In experiments on unstrained ZnO (4-coordinated), the bulk modulus is 142.6 GPa.
Q: What does DFT-PBEsol give for ZnO [R-3m, rhombohedral] (constrained to the NiO lattice)?
A: The bulk modulus is 301 GPa.

Q: What does SevenNet-l3i5 (machine-learned potential) give for Yb3SnO [Pm-3m, cubic]?
A: The bulk modulus is 67 GPa.

Task: estimate the PET-MAD-S 1.6 (machine-learned potential) result for InGaAlN3 [Cm, monoclinic].
Answer: bulk modulus 178 GPa

Q: What does DFT-PBE give for CdZnSSe [R3m] (on the lattice of HgZnSSe)?
A: The bulk modulus is 51 GPa.

Measurements on ZnS (phase not stated) find a bulk modulus of 77.1 GPa.
Task: estimate the Stillinger-Weber (force field) result for 9R-ZnS.
Answer: bulk modulus 80 GPa

Task: estimate the DFT-PBE result for ordered Sn0.25Si0.75 [P3m1, trigonal].
Answer: bulk modulus 68 GPa

Q: What does PET-OMat-S (machine-learned potential) give for YZn3C2 [P6/mmm, hexagonal]?
A: The bulk modulus is 120 GPa.

Q: What does PBE+D3(BJ) give for Al4P3As [R3m]?
A: The bulk modulus is 84 GPa.

Task: estimate the PET-OMAD-S (machine-learned potential) result for ordered AlAs0.5Sb0.5 [R3m, rhombohedral].
Answer: bulk modulus 57 GPa

Task: estimate the PET-OMat-S (machine-learned potential) result for Mn3Fe3Si2 [P-6m2].
Answer: bulk modulus 165 GPa

Task: estimate the PET-OMAD-S+D3(BJ) (machine-learned potential) result for PbGeSi2O8 [Pm, monoclinic].
Answer: bulk modulus 220 GPa

Experimentally, InN (wurtzite, P63mc) has a bulk modulus of 144 GPa (X-ray diffraction).
Q: What does DFT (LDA) give for cubic InN?
A: The bulk modulus is 144 GPa.